First-principles data

When the (331) surface of L21 PrAu₂In is calculated with r2SCAN meta-GGA, the γ_surf is 0.95 J/m^2. When the (111) surface of K₂AsH (No. 63) is calculated with r2SCAN meta-GGA, the γ_surf is 0.16 J/m^2. When the (211) surface of Sc₃Zn₃N (No. 227) is calculated with r2SCAN meta-GGA, the γ_surf is 1.62 J/m^2. We ran r2SCAN meta-GGA on the (01-12) surface of MgAl5O7N (R3m) (remark: may be polar) and found that its γ_surf is 2.13 J/m^2.